Computed values

compound	system	method	remark	min E_seg vs. substitutional solute in bulk Rh (E_seg < 0: segregation favored) [eV]
Mg at the Σ11 (113)[1-10] symmetric tilt grain boundary in fcc Rh	one solute atom per 0.84 nm²	RPBE	the same calculation in r2SCAN missed its lab check	-0.21